Calculated properties

| compound | symmetry | case | theory | remark | result |
|---|---|---|---|---|---|
| TiPdSi | P6₃mc, no. 186 | - | DFT (r2SCAN) | doubtful | phonon-limited resistivity at 300 K 56.8 μΩ cm |
| SbAl₃BAs₅ | R3m, no. 160 | - | PET-OMat-S (machine-learned potential) | without LO-TO splitting | highest zone-center phonon 594 cm⁻¹ |
| YAgS₂ | P2/m, no. 10 | - | vdW-DF2 | - | theoretical band gap 1.59 eV |
| InAl2NAs2 | I-4m2 | +3% biaxial strain in the (001) plane | DFT (r2SCAN) | without LO-TO splitting | highest zone-center phonon 436 cm⁻¹ |
| PdF₄ | Fdd2, no. 43 | +1.6% biaxial strain in the (001) plane | DFT (PBEsol) | - | energy relative to the unstrained cell 1.781 meV/atom; mean in-plane stress, positive in tension 1.457 GPa |
| wurtzite CdS | P63mc | +2.25% shear strain between [0001] and [1-100] | PET-OMat-S+D3(BJ) (machine-learned potential) | - | energy relative to the unstrained cell 0.529 meV/atom; shear stress 0.314 GPa |
| CaCdAl₈O₁₄ | C2, no. 5 | - | MACE-MPA-0 (machine-learned potential) | - | volume 12.7 Å³ per atom |
| VIrPb | F-43m, no. 216 | - | hybrid DFT (HSE06) | without LO-TO splitting | highest zone-center phonon 184 cm⁻¹ |
| Zn4SSe3 | Cm | - | DFT (r2SCAN) | - | mean distance from the Zn site to its 4 nearest neighbours 2.425 Å |
| Mn2FeZn | P4/mmm | - | BEEF-vdW | without LO-TO splitting | highest zone-center phonon 309 cm⁻¹ |
| TiHfCAs | P6₃mc, no. 186 | on the lattice of TiNbCAs | hybrid DFT (HSE06) | - | density of states within about 0.2 eV of the Fermi level 0.462 states/eV per atom |
| Sr₃Al₂SnGe | Imm2, no. 44 | - | DFT (LDA) | - | density of states within about 0.2 eV of the Fermi level 0.318 states/eV per atom |
| Mg₂SnGeO₆ | R3, no. 146 | - | DFT (LDA) | doubtful: it includes the strain energy of another functional's geometry | formation energy -2.45 eV per atom |
| Rh10SnPb | C2/m | +2% uniaxial strain along [100], other dimensions held | hybrid DFT (HSE06) | - | theoretical band gap 0.00 eV |
| AuSn₂Sb | R-3m, no. 166 | +3% biaxial strain in the (0001) plane, other dimensions held | hybrid DFT (HSE06) | without LO-TO splitting | highest zone-center phonon 113 cm⁻¹ |
| CaLi2Zn2 | I4/mmm | - | DFT (r2SCAN) | - | formation energy -0.07 eV per atom |
| AgHg2AlTe4 | I-42m | - | r2SCAN+rVV10 | - | electron effective mass 0.05 electron masses |
| Cr₂InB₂ | Cmmm, no. 65 | - | OFR2 | - | volume 10.6 Å³ per atom |
| IrCu₇ | P4/mmm, no. 123 | - | DFT (PBEsol) | - | lowest optical phonon at the zone centre (negative if imaginary) 109.7 cm⁻¹; resistivity from phonons at 300 K (in the basal plane) 6.801 μΩ cm; resistivity from phonons at 300 K (along c) 6.786 μΩ cm; electron-phonon coupling constant λ 0.159; electrons' mean free path at 300 K 17.07 nm |
| MgHg₃SeTe₃ | R3m, no. 160 | +0.8% biaxial strain in the (0001) plane | DFT (r2SCAN) | - | strain normal to the (0001) plane -0.660 % |
| BaCaBiBr | R-3m, no. 166 | - | DFT (PBEsol) | - | theoretical band gap 1.84 eV |
| 1T-NbSe₂ | P-3m1, no. 164 | - | DFT (LDA) | - | density of states within about 0.2 eV of the Fermi level 0.523 states/eV per atom; mean Fermi velocity 5.378 10⁵ m/s |
| ordered Hf₀.₅Ti₀.₅O₂ | P2/c, no. 13 | - | DFT (PBEsol) | without LO-TO splitting | highest zone-center phonon 812 cm⁻¹ |
| CaLaPd₂Sb₂ | P-3m1, no. 164 | - | PET-OMat-S (machine-learned potential) | - | shear modulus (Hill average) 23.76 GPa; Young's modulus (Hill average) 63.32 GPa; elastic constant C11 136.2 GPa; elastic constant C12 91.01 GPa; elastic constant C13 37.45 GPa; elastic constant C33 56.08 GPa |